First-principles data

formula & system & functional & remark & log10 of the Eyring rate per bond in s⁻¹ (80 °C, 1 mol/L of etchant) \\
\hline
aqueous cleavage of the Si-N bond of Si(OH)3-NH2 (a cluster model of silicon nitride) by NH2OH (by its O) & 3 additional explicit H₂O, etchant at 1 mol L⁻¹, associative reaction path & ωB97M-V/C-PCM//B3LYP-D4 & this method missed its lab check; the change with temperature is unreliable; ωB97M-V's Si-N barriers are far below those from measured etch rates & 2.2 \\